First-principles data

attack of water that breaks the Si–Si bond of the SiGeSn cluster model Si(SiH3)(SnH3)(OH)-SiH3 in the aqueous phase, microsolvated by 3 additional waters, in pure water, direct adduct-free channel by ωB97M-V/C-PCM//B3LYP-D4 (remark: this method missed its lab check; the change with temperature is unreliable) -> lg(k/s⁻¹) per bond from Eyring theory in pure H2O at 80 °C -7.5, lg(k/s⁻¹) per bond from Eyring theory in pure H2O at 160 °C -5.4
reaction Ru(C2H5)Cp(CO)2(g) + 19/3 O3(g) → Ru(s) + 7 CO2(g) + 2 CO(g) + 5 H2O(g) by CCSD(T) with measured sublimation enthalpies -> reaction enthalpy at 298 K -50.80 eV
amorphous SiC:H dielectric whose H atomic fraction is 42% (represented by Si40C44H60), one Cl2 molecule, static structure, most stable location in one simulation box, center-to-nearest-atom distance in undisturbed glass: 2.67 Å, shortest contact: Cl···H 2.07 Å by r2SCAN+rVV10 (remark: the glass is a bond-switching model; for the intact gas, which may also react with the glass) -> total Bader charge of the molecule -0.17 e, molecular bond distance d_mol 2.050 angstrom, maximum host-atom displacement 0.19 angstrom, host strain energy 0.06 eV
C-doped Σ3 (112)[1-10] symmetric tilt grain boundary in bcc Mo, one impurity atom per 0.73 nm² by RPBE (remark: only its sign in r2SCAN was checked against measurements) -> Rice-Wang strengthening energy per solute atom (positive = strengthening, negative = embrittling), solute in its most stable site on either fracture surface -0.20 eV
Zr5Ge3 (zirconium germanide) [P63/mcm, no. 193], geometry optimized at the r²SCAN level by HSE06 + Boltzmann transport with a constant mean free path (remark: not checked against measurements) -> three-axis-averaged transverse orbital Δρ/ρ(0) at Bℓ = 100 T nm (ℓ the mean free path) 1.6 %, three-axis-averaged transverse orbital Δρ/ρ(0) at Bℓ = 1000 T nm (ℓ the mean free path) 40 %, three-axis-averaged longitudinal orbital magnetoresistance at Bλ = 100 T·nm 0.57 %, three-axis-averaged longitudinal orbital magnetoresistance at Bλ = 1000 T·nm 12 %
bare Cu(111) slab, reaction MoF6 → MoF5* + F*, in-plane cell area 0.88 nm², pressure of the gas 10 Pa by transition-state theory on optB88-vdW//r2SCAN+rVV10 (remark: r2SCAN+rVV10 missed its lab check on sticking probabilities; the product can fall back, so it assumes a further step that takes 1 s) -> log10(net TOF / s⁻¹) at 150 °C, without competing reactions -12.8, log10(net TOF / s⁻¹) at 250 °C, without competing reactions -12.2, log10(net TOF / s⁻¹) at 350 °C, without competing reactions -12.1, log10(net TOF / s⁻¹) at 450 °C, without competing reactions -11.9
IGZO (InGaZnO4) [P2/m, no. 10], Al incorporated on the Zn sublattice adjacent to an In vacancy defect, cation-ordered structure, lowest-energy configuration for each charge state by HSE06 hybrid DFT (remark: not checked against measurements) -> ΔE_form at ε_vol = -1.5% (hydrostatic), q = -2, EF at VBM -79 meV, ΔE_form at ε_vol = +1.5% (hydrostatic), q = -2, EF at VBM 65 meV, change in defect formation energy at -2% biaxial strain in the (001) plane for charge state -2, with the Fermi level at the VBM -227 meV, change in defect formation energy at +2% biaxial strain in the (001) plane for charge state -2, with the Fermi level at the VBM -12 meV, strain-induced shift in formation energy for charge state q = -2 with EF at the valence band maximum, uniaxial stress along [100], ε = -1% -43 meV, strain-induced shift in formation energy for charge state q = -2 with EF at the valence band maximum, uniaxial stress along [100], ε = +1% 27 meV
gas-phase dissociative ionization e⁻ + PhCF3 → C7H5F2⁺ (SMILES F[C](F)c1ccccc1) + F + 2 e⁻, parent molecule: trifluoromethylbenzene by ωB97M-V//ωB97X-D3(BJ) -> reaction threshold energy from thermochemistry at 0 K 11.96 eV
otherwise H-terminated Si(001)-(2×1) with nonrebonded SB steps, reaction SiH3CH3(g) → SiH3* + CH3* (dissociative adsorption) at two neighbouring atoms of a step's edge (bare Si and bare Si), 4.73 nm² surface cell by rev-vdW-DF2//r2SCAN+rVV10 (remark: r2SCAN+rVV10 missed its lab check on barriers; a spin crossing wasn't calculated) -> energy of the transition state above the separated reactants 0.68 eV, reverse barrier height Eb,rev 2.93 eV
perovskite-type BaZrO3, (001) film at +3% biaxial strain, space group Ima2 by HSE06 on r2SCAN+rVV10 geometries (remark: not checked against measurements; its symmetry isn't settled) -> calculated band gap 4.51 eV
non-crystalline In–Ga–Zn oxide with [In]:[Ga]:[Zn] = 3:1:2, O atom (bonded to 2 In and 2 Zn at 1.94 to 2.18 Å), pristine structure from quench run 1 by LAK on r2SCAN geometries (remark: such values missed their lab check; a learned potential made the glass) -> C_Q(¹⁷O) 2.04 MHz
quartz (silica) [P3221, no. 154], Ga incorporated on the Si sublattice adjacent to P incorporated on the Si sublattice, charge -1, spin 1/2, about C1 symmetry, nucleus: P with 4 O at 1.54 to 1.70 Å, part of the defect and with the most spin by PBEsol on HSE06 geometries (remark: this charge is never the stable one) -> spin-up minus spin-down electron count in the atom's Voronoi cell 0.491 electrons
Br substituting for one Ir atom 2.2 Å beneath the stepped Ir(211) surface by RPBE on rescaled rev-vdW-DF2 geometries (remark: the same calculation in rev-vdW-DF2 missed its lab check on pure metals) -> substitutional formation energy E_f (μ_Br from gaseous HBr minus 1/2 H2, μ_Ir from bulk solid Ir) 4.79 eV, segregation energy ΔE_seg referenced to a like site 4.6 Å beneath the surface (negative values favour this site) -0.60 eV
monoclinic (P21/c) ZrO2 with La on 6.25% of the cation sites, Ge on 3.12% of the cation sites and compensating vacancies on 1.56% of the O sites, stress-free, one quasi-random Zr29La2GeO63 cell by DFT (PBEsol) (remark: not checked against measurements) -> relative energy with respect to the ferroelectric Pca2_1 phase -31.4 meV per formula unit
the gas-phase dissociative electron attachment e⁻ + MoCl3(NEt2) → MoCl3 + NEt2⁻ by PBE0-D3(BJ)//ωB97X-D3(BJ) (remark: not checked against measurements) -> reaction threshold energy from thermochemistry at 0 K 2.27 eV
BP [F-43m], perfect screw dislocation, Burgers vector 1/2⟨110⟩, line along ⟨110⟩, lowest core structure found, dipole array with cores 16 Å apart by r2SCAN meta-GGA (remark: the same calculation in HSE06 missed its lab check) -> HOMO position above bulk Ev, bulk bandgap 1.42 eV 0.15 eV, LUMO energy above the bulk valence-band edge, with a bulk bandgap of 1.42 eV 1.19 eV
α-aluminum oxide, C incorporated on the Al sublattice adjacent to Ge incorporated on the Al sublattice, charge +2, C3 symmetry, local vibrational mode: the 2nd highest of 2, mostly of atoms other than the defect's C by r2SCAN meta-GGA -> proportion of the vibrational mode's kinetic energy carried by an O neighbour 1.30 Å away from the C of the defect (greatest share of 3 such neighbours) 0.33, KE(O)/KE(mode) for O at 1.30 Å from defect C (2nd highest ratio of 3 such atoms) 0.33, kinetic energy distribution (KED) fraction for the 3rd most contributing of 3 O atoms located 1.30 Å from the defect C 0.33
conversion of [CoCl2(H2O)4] to [CoCl2(OH)(H2O)2]⁻ in water by H⁺ dissociation coupled with H2O elimination by r2SCAN-D4/SMD//B3LYP-D4 with 12 explicit outer waters (remark: the same calculation in ωB97M-V/SMD missed its lab check; the method's mean absolute error on like measurements is 2.6 log units) -> acid dissociation exponent at 25 °C 6.1
GaN(0001) with H background coverage around the reaction site, reaction NH2* + H* → NH3(g) (recombinative desorption) at two neighbouring top atoms (Al-NH2 and Ga-H), 0.75 ML H coverage, 1.05 nm² surface cell by transition-state theory on HSE06-D3(BJ)//r2SCAN+rVV10 (remark: r2SCAN+rVV10 missed its lab check on barriers; the products lie above the transition state) -> log10[k(700 °C)/s⁻¹] 5.2, log10[k(900 °C)/s⁻¹] 6.5, log10[k(1100 °C)/s⁻¹] 7.4
CH3NH2 adsorbed on the (110) facet of Al3Ta with Al as the terminating layer by rev-vdW-DF2 (remark: this method missed its lab check on binding energies) -> adsorption Gibbs free energy ΔG_ads(T, p) at T = 200 °C and p = 10 Pa, harmonic approximation 0.15 eV, adsorption Gibbs free energy ΔG_ads(T, p) at T = 300 °C and p = 10 Pa, harmonic approximation 0.40 eV, adsorption Gibbs free energy ΔG_ads(T, p) at T = 400 °C and p = 10 Pa, harmonic approximation 0.63 eV
bare monoclinic HfO2(-111), surface Hf atom (bonded to 7 O, and to F of the adsorbate; 1.5 Å below the adsorbate-free surface's top heavy atom) beside reacted F2 (split into 2 × F (on Hf)), coverage 0.76 per nm² by PBEsol ΔSCF on r2SCAN+rVV10 geometries (remark: its lab check passed, but had no case like this; other products may be lower; less sure for a transition metal in a compound) -> ΔBE(Hf 4f7/2) vs. the substrate peak -0.35 eV
bare Pt(111), reaction Ru(tmm)(CO)3 → Ru(tmm)(CO)2* + CO* (Ru(tmm)(CO)3 = tricarbonyl(trimethylenemethane)ruthenium) at a full inhibitor layer of acetylacetone (enol) (bound by Hacac → C5H7O2* + ½ H2; 2.4 per nm²), less one molecule per cell,, 1.67 nm² cell by rev-vdW-DF2//r2SCAN+rVV10 (remark: not checked against measurements) -> saddle-point energy relative to the isolated reactants -1.83 eV, ΔE‡ (from the adsorbed state) 0.22 eV, TS energy on the inhibited surface relative to that on the uninhibited surface, each at its best site 1.16 eV, adsorbed-product state energy with respect to the isolated reactants -1.81 eV
the gas-phase ion-pair formation e⁻ + Ag(Me-amd) → Ag⁺ + Me-amd⁻ + e⁻, Me-amd: N,N'-dimethylacetamidinato by B2GP-PLYP-D3(BJ)//ωB97X-D3(BJ) (remark: not checked against measurements) -> reaction threshold energy from thermochemistry at 0 K 7.81 eV
non-crystalline In–Ga–Zn oxide with [In]:[Ga]:[Zn] = 2:3:1, O atom (bonded to 2 Ga and 1 Zn; to 2 Ga and 2 Zn without the defect; 2.59 Å from the defect) at interstitial H (charge -1; as H on metal; nearest metals Zn at 1.6 Å, Ga at 2.6 Å, Ga at 2.7 Å, Ga at 3.1 Å and Ga at 3.1 Å) by HSE06 on r2SCAN geometries (remark: such values missed their lab check; a learned potential made the glass; usually not the lowest form at this charge) -> C_Q(¹⁷O) 5.09 MHz
wurtzite indium nitride, Cr incorporated on the In sublattice by r2SCAN meta-GGA -> nearest-neighbour distance dNN of Cr (neighbour: N), charge +3 1.77 angstrom, Cr displacement from the ideal lattice site, charge state +3 0.01 angstrom, nearest-neighbour distance dNN of Cr (neighbour: N), charge +2 1.82 angstrom, Cr displacement from the ideal lattice site, charge state +2 0.01 angstrom, nearest-neighbour distance dNN of Cr (neighbour: N), charge +1 1.89 angstrom, Cr displacement from the ideal lattice site, charge state +1 0.01 angstrom
the gas-phase dissociative electron attachment e⁻ + WF3Cl3 → WF2Cl3 + F⁻ by CCSD(T)//ωB97X-D3(BJ) (remark: not checked against measurements; some of this molecule's thresholds have a large triples correction) -> reaction threshold energy from thermochemistry at 0 K 0.71 eV
adsorbed AlH2(acac) on the mixed Al/Ni-terminated NiAl(110) surface, acac: acetylacetonate by rev-vdW-DF2 -> ZPE change on adsorption 0.01 eV, net charge of the adsorbed species by Bader analysis 0.39 e, work function change upon adsorption at one adsorbate per 0.94 nm² -1.60 eV, highest harmonic wavenumber of the adsorbate 3118 cm^-1
AlN(0001) with 75% of the surface Al atoms bearing NH2 and 25% bearing NH3, tricarbonyl(cycloheptatriene)molybdenum adsorbed, in-plane cell area 1.00 nm², pressure of the gas 10 Pa by transition-state theory on ωB97M-V//r2SCAN+rVV10 (remark: not checked against measurements; the polar slab has an unscreened field) -> log10 θeq of the intact molecule at 250 °C, neglecting reactions -7.3
amorphous In-Ga-Zn oxide (In:Ga:Zn = 1:1:2), In atom (bonded to 5 O; to 6 O without the defect; 3.96 Å from the defect) at interstitial H (charge +1; as a hydroxyl; nearest metals Zn at 2.3 Å, In at 2.6 Å, In at 2.8 Å, Ga at 2.8 Å and Zn at 3.3 Å) by r2SCAN meta-GGA (remark: not checked against measurements; a learned potential made the glass; without the cell's charged background, about 0.2 eV higher per unit of positive charge; with the core hole its sign may differ) -> initial-state In 1s core-level binding energy shift relative to the In average in the defect-free film -0.01 eV, change in the atom's initial-state In 1s binding energy on introducing the defect 0.01 eV
dissociation of adsorbed HN(CH3)2 into adsorbed N(CH3)2 and an adsorbed H atom on Ni-terminated δ-Ni2Si(100) (axes b < a < c) by rev-vdW-DF2 (remark: this method missed its lab check) -> activation energy from the adsorbed reactant 1.45 eV, transition-state energy relative to the gas-phase reactant -0.08 eV
non-polar orthorhombic (Pbcn) Hf0.5Zr0.5O2 with Sc on 3.12% of the cation sites and Ta on 3.12% of the cation sites, stress-free, one quasi-random Hf15Zr15ScTaO64 cell by DFT (PBEsol) (remark: not checked against measurements) -> shortest edge length of the pseudo-cubic unit cell 4.934 angstrom, second-longest pseudocubic lattice parameter 5.196 angstrom, longest pseudocubic lattice constant 5.695 angstrom
CHCHCHC* → CHCHCH* + C* on Si-terminated tetragonal WSi2(112) by r2SCAN+rVV10//rev-vdW-DF2 (remark: the same calculation in rev-vdW-DF2 missed its lab check; the surface itself rearranges; the barrier may be too low, as DFT didn't follow the whole path; a much lower path may exist) -> activation energy from the adsorbed reactant 1.84 eV